Computed values

Mn3P2 in P42/nmc, #137 by r²SCAN -> enthalpy of formation -0.52 eV per atom
NaNi2FeO6 in P1 by r²SCAN -> enthalpy of formation -1.28 eV per atom
Rb2BiO3 in Cm, #8 by r²SCAN -> enthalpy of formation -1.37 eV per atom
BaFe(SO4)2 in P-1, #2 by r²SCAN+U -> enthalpy of formation -2.08 eV per atom
PdCl2 in C2/m, #12 by optB86b-vdW -> enthalpy of formation -0.60 eV per atom [measured: PdCl2 (phase not stated): formation enthalpy -41 kcal/mol (298 K)]
Cs2PaTaO6 in Fm-3m, #225 by r²SCAN -> enthalpy of formation -2.98 eV per atom
ZrNbSi in I4/mmm, #139 by r²SCAN -> enthalpy of formation -0.80 eV per atom
HfPdSb in Pnma, #62 by GGA-PBE -> enthalpy of formation -0.57 eV per atom
Gd4IrAu3 in Im-3m by r²SCAN -> enthalpy of formation -0.81 eV per atom
Ti3Co2Si3 in Cmcm, #63 by GGA-PBE -> enthalpy of formation -0.77 eV per atom
NaPbIF2 in Cmcm by HSE06+D3 -> enthalpy of formation -2.08 eV per atom
RbNbMo2Te3 in P21/m, #11 by GGA-PBE -> enthalpy of formation -0.51 eV per atom
ZnMnO2 in P-4m2, #115 by r²SCAN+U -> enthalpy of formation -1.82 eV per atom
TlCo4S4 in I4/m, #87 by r²SCAN -> enthalpy of formation -0.36 eV per atom
WNiIr in Ama2, #40 by r²SCAN -> enthalpy of formation -0.19 eV per atom
NiNbSe3 in C2/m, #12 by r²SCAN+rVV10 -> enthalpy of formation -0.71 eV per atom